r²SCAN+rVV10 run on hydroxylated monoclinic HfO2(-111), with 2.3 terminal OH, 2.3 bridging OH and 2.3 H2O per nm², O atom (in C5H7O2; bonded to C, and to Hf of the surface) of reacted acetylacetone (enol) (split into C5H7O2 (on Hf) and H (on O)), coverage 0.76 per nm² (remark: other products may be lower) finished: O-C bond distance = 1.28 Å, distance from adsorbate O to the bonded surface Hf atom = 2.13 Å, Δz above the uppermost heavy atom of the adsorbate-free surface = 0.2 Å
r²SCAN+rVV10 run on bare (10-10) face of beta-Si3N4, O atom (bonded to C) of intact adsorbed CO, coverage = 0.76/nm2 (remark: a bond of the surface opens) finished: O-C bond distance = 1.19 Å, Δz above the uppermost heavy atom of the adsorbate-free surface = 1.9 Å
r²SCAN+rVV10 run on α-cristobalite SiO2 (101) with silanol number αOH = 4.9 nm⁻² (single silanols), O atom (in C4H10GaO3; bonded to C and O) of the adsorbed product of the step O-GaEt2* + O3 → O-GaEt(CH2CH2-OOOH)* (earlier: GaEt3 binds at O-H and loses Et as C2H6), coverage = 0.61/nm2 (remark: the product may have lower forms) finished: O-C bond distance = 1.44 Å, interatomic distance between bonded O atoms = 1.44 Å, Δz above the uppermost heavy atom of the adsorbate-free surface = 2.8 Å